optB88-vdW run on HfTaC₂ (P6̄m2), neutral C vacancy (next to 3 Hf and 2 Ta), 32-atom simulation cell, with respect to the elemental phases (remark: doubtful: it includes the strain energy of another functional's geometry) finished: defect formation energy = 2.11 eV
LDA run on Ga₄Se₃S (P3m1), neutral Se vacancy (site 1 of 3), 32-atom simulation cell, with respect to the elemental phases (remark: doubtful: it includes the strain energy of another functional's geometry) finished: defect formation energy = 2.88 eV
PET-MAD-S 1.6 (machine-learned potential) run on AlInAsSb (R3m), neutral Sb-on-Al antisite, 28-atom simulation cell, with respect to the elemental phases finished: defect formation energy = 0.54 eV
r2SCAN run on ZnCdMg₂S₄ (R3m), neutral Mg vacancy (site 2 of 2), 32-atom simulation cell, with respect to the elemental phases finished: defect formation energy = 6.20 eV
SevenNet-0+D3(BJ) (machine-learned potential) run on yttrium orthoaluminate (Imma), neutral Al-on-Y antisite, 40-atom simulation cell, with respect to the elemental phases finished: defect formation energy = 3.72 eV
PBE run on VBiMg₂O₆ (Pnma), neutral Bi-on-vanadium antisite, 40-atom simulation cell, with respect to the elemental phases (remark: doubtful) finished: defect formation energy = 7.67 eV
PET-OMat-S (machine-learned potential) run on Cs₂SbCl₆ (I4₁/amd), neutral Cs vacancy, 36-atom simulation cell, with respect to the elemental phases finished: defect formation energy = 3.80 eV
PET-OMat-S (machine-learned potential) run on SnSi₄C₅ (P3m1), neutral Sn vacancy, 40-atom simulation cell, with respect to the elemental phases finished: defect formation energy = 3.79 eV
r2SCAN run on TiCoF₆ (Fm3̄m), neutral F vacancy, 32-atom simulation cell, with respect to the elemental phases (remark: not the ground state) finished: defect formation energy = 3.64 eV
PBEsol run on Al₆WNb (P4/mmm), neutral Al vacancy (next to 8 Al and 4 W), 32-atom simulation cell, with respect to the elemental phases finished: defect formation energy = 0.45 eV
PBEsol run on scheelite-type hafnium germanate, neutral Hf-on-Ge antisite, 24-atom simulation cell, with respect to the elemental phases (remark: doubtful: it includes the strain energy of another functional's geometry) finished: defect formation energy = -5.25 eV
r2SCAN+SOC run on Lu2AlGaB8 (Amm2), neutral Lu vacancy, 24-atom cell, from the pure elements (remark: doubtful: it includes the strain energy of another functional's geometry) finished: defect formation energy = 3.95 eV
RPBE run on silver aluminium telluride (R3̄m), neutral Te-on-Ag antisite, 28-atom simulation cell, with respect to the elemental phases (remark: doubtful: it includes the strain energy of another functional's geometry) finished: defect formation energy = 1.33 eV
SevenNet-0 (machine-learned potential) run on bilayer iridate Ir₂Sr₃O₇ (Ccce), neutral Ir vacancy, 48-atom simulation cell, with respect to the elemental phases finished: defect formation energy = 0.25 eV
LDA run on AlGaIn₂O₆ (R3), neutral In-on-Al antisite, 40-atom simulation cell, with respect to the elemental phases (remark: doubtful: it includes the strain energy of another functional's geometry) finished: defect formation energy = 3.62 eV
LDA run on SnGe10Si (Pm), neutral Ge interstitial, 24-atom cell, from the pure elements finished: defect formation energy = 2.65 eV
SevenNet-0+D3(BJ) (machine-learned potential) run on AlGa₂In₂As₅ (Cm), neutral In-on-As antisite (site 2 of 5), 30-atom simulation cell, with respect to the elemental phases finished: defect formation energy = 1.37 eV
rev-vdW-DF2 run on WMoSeTe3 (P3m1), neutral W-on-Mo antisite, 24-atom cell, from the pure elements finished: defect formation energy = 0.49 eV
PBEsol+D3(BJ) run on ZnMgO₂ (R3m), neutral Mg-on-Zn antisite, 28-atom simulation cell, with respect to the elemental phases finished: defect formation energy = -2.35 eV
MACE-MPA-0 (machine-learned potential) run on pyrite-type palladium diarsenide, neutral Pd-on-As antisite, Pd-rich limit, 24-atom supercell finished: defect formation energy = 0.75 eV
PBE run on NbN (Amm2), neutral Nb vacancy, under -0.75% of biaxial strain in the (11-20) plane, 32-atom cell, Nb-rich finished: defect formation energy = 3.23 eV
PBE run on cubic rubidium zinc fluoride, neutral H interstitial defect, 35-atom simulation cell, with respect to the elemental phases finished: defect formation energy = 2.66 eV
revTPSS run on osmium monosilicide (R3), neutral Si-on-Os antisite (13-fold site), +1% biaxial (111) strain, 32-atom supercell, Si-rich conditions (remark: doubtful: it includes the strain energy of another functional's geometry) finished: defect formation energy = 1.31 eV
PET-OMAD-S (machine-learned potential) run on RuNiGeSi (P21), neutral Si-on-Ru antisite, 32-atom cell, from the pure elements finished: defect formation energy = 2.89 eV
PET-OMat-S+D3(BJ) (machine-learned potential) run on Zn₄Cd₃MgO₈ (Cm), neutral Cd self-interstitial, 32-atom simulation cell, with respect to the elemental phases finished: defect formation energy = 3.27 eV
PBE run on Zn₅CdS₅Se (P3m1), neutral Zn vacancy (site 1 of 5), 36-atom simulation cell, with respect to the elemental phases finished: defect formation energy = 3.81 eV
PBE run on beryllium (P6₃/mmc), neutral C interstitial defect, 36-atom simulation cell, with respect to the elemental phases (remark: doubtful) finished: defect formation energy = 3.83 eV
MACE-MPA-0 (machine-learned potential) run on Zn₂Mg₃O₅ (R3̄m), neutral Mg vacancy (site 2 of 2), 40-atom simulation cell, with respect to the elemental phases finished: defect formation energy = 5.63 eV
r2SCAN run on NaK₄Cl₅ (C2/m), neutral Li interstitial defect, 30-atom simulation cell, with respect to the elemental phases (remark: doubtful: it includes the strain energy of another functional's geometry) finished: defect formation energy = 2.01 eV
PET-OMat-S (machine-learned potential) run on actinium dihydride (Fm3̄m), neutral Ac vacancy, H-rich limit, 48-atom supercell finished: defect formation energy = 0.92 eV
PBE run on CuPt-ordered InGaSb2 (R3m), neutral Ga-on-Sb antisite (next to 1 Ga and 3 In), 28-atom cell, from the pure elements finished: defect formation energy = 1.13 eV
PBEsol run on Zr₃HfO₈ (I4̄2m), neutral Zr self-interstitial, 24-atom simulation cell, with respect to the elemental phases finished: defect formation energy = 2.50 eV